Simulation summary

MgRhPdZn (F-43m, cubic), (110) facet, t_film = 4.3 Å by HSE06 (remark: doubtful: it includes the strain energy of another functional's geometry) => surface energy 1.5 J/m2
MgLaCuZn (F-43m, cubic), substitutional Ca impurity at the Mg site (CaMg), 1 out of 8 by r2SCAN+SOC => density of states within about 0.4 eV of the Fermi level 0.531 states/eV per atom
Fe7Co (I4/mmm, tetragonal), (100) facet, t_film = 5.9 Å by HSE06 => work function 4.7 eV
Pb3SnS3Se (R3m, rhombohedral), (11-20) facet, t_film = 8.4 Å by HSE06 => calculated band gap 1.7 eV
Pd3ZnIn2 (P4/mmm, tetragonal), (101) facet, t_film = 12.0 Å by r2SCAN => mean distance to the nearest neighbour 2.658 Å, distance between the film's outermost nuclei 11.20 Å, shortest distance between two atoms 2.515 Å
NbVB (I4/mmm, tetragonal), (001) facet, t_film = 6.5 Å by r2SCAN => density of states within about 0.2 eV of the Fermi level 0.662 states/eV per atom
Fr2BiF6 (P-3m1, trigonal), (10-10) facet, t_film = 11.4 Å by HSE06 (remark: doubtful: the average over energy may be far from the value at the Fermi level itself, and can even change the other way) => density of states within about 0.2 eV of the Fermi level 0.540 states/eV per atom
WMo2S5Te, neutral S vacancy (VS) (site 5 of 5) in a sheet, 27-site supercell by TASK (remark: doubtful) => ionization potential 5.0 eV
CaB4 (Pnma, orthorhombic) by PBEsol => formation energy -0.4 eV/atom
Y2AuZn (P4/mmm, tetragonal) by HSE06 => density of states within about 0.4 eV of the Fermi level 0.499 states/eV per atom
WMo9Ge4Si2 (P1, triclinic) by r2SCAN => lattice constant a 4.942 Å, lattice constant b 7.343 Å, lattice constant c 7.347 Å
HfCuGaAl (Pmmm, orthorhombic), neutral Cu antisite on the Al site (CuAl), vs. pure elements, 32 atoms/cell by HSE06 (remark: doubtful: it includes the strain energy of another functional's geometry) => formation energy 0.9 eV
SrMgZn2Ge2 (P-3m1) by GAM => density of states within about 0.2 eV of the Fermi level 0.243 states/eV per atom
Ba3ZnO4 (R-3c, rhombohedral), neutral Zn self-interstitial (Zn_i), vs. pure elements, 32 atoms/cell by PET-OMat-S (machine-learned potential) => formation energy 2.6 eV
Te3P4 (C2/m, monoclinic) by v2-sregTM => density of states within about 0.4 eV of the Fermi level 0.262 states/eV per atom
2H-MoSe2 (P63/mmc), Hf substituting for Mo, 1 in 8 by HSE06+D3(BJ) => calculated widest gap near the Fermi level 0.809 eV, calculated gap between filled and empty levels 0.000 eV [experimental value: undoped MoSe2 (2H, P63/mmc): band gap = 1.1 eV (indirect, bulk)]